First-principles data

Ti₂SiAs₃ (P4̄m2), neutral O interstitial defect, 24-atom host supercell, chemical potentials taken from the elemental phases | HSE06 (remark: doubtful: it includes the strain energy of another functional's geometry) | E_form: -1.48 eV
WMoS₃Te (R3m), neutral Te vacancy defect, 54-atom host supercell, chemical potentials taken from the elemental phases | optB86b-vdW (remark: doubtful: it includes the strain energy of another functional's geometry) | E_form: 1.12 eV
Zr₂O (Pnnm), (010) face, 8.5 Å slab | HSEsol | work function Φ: 3.80 eV
Zr₄NiGa (I422), (100) face, 13.3 Å slab | PBEsol | work function Φ: 3.23 eV
ScBi₂S₄Br (C2/m) | HSE06 | unit cell dimension a: 12.70 Å | cell parameter along the b axis: 3.830 Å | c-axis length: 9.655 Å
Y₄ScSe₇ (Cm), neutral Se vacancy defect (site 4 of 7), 36-atom host supercell, chemical potentials taken from the elemental phases | r2SCAN | E_form: 4.55 eV
Sc4BiSb2 (I-42d), neutral Sb vacancy, 28-atom cell, from the pure elements | PET-OMAD-S (machine-learned potential) | E_form: 3.73 eV
RbNa₂Cu₃P₂ (R3̄m), neutral native P interstitial, 32-atom host supercell, chemical potentials taken from the elemental phases | HSE06 (remark: doubtful: it includes the strain energy of another functional's geometry) | E_form: 2.27 eV
Zr3TiN4 (Cmmm), neutral H interstitial, 32-atom cell | r2SCAN | maximum host-atom displacement: 0.146 Å
Pd₂Cu₁₃ (P1̄), Ag on the Pd site, substitution level 1/4 | r²SCAN+SOC | near-Fermi-level density of states (DOS, window half-width ≈ 0.4 eV): 0.300 states/eV per atom
AuHgS (C2/m) | MACE-MPA-0 (machine-learned potential) | bulk elastic modulus: 26 GPa
Mn₈Co (I4/mmm) | PBEsol (remark: not the ground state; doubtful) | atomic volume: 10.3 Å^3/atom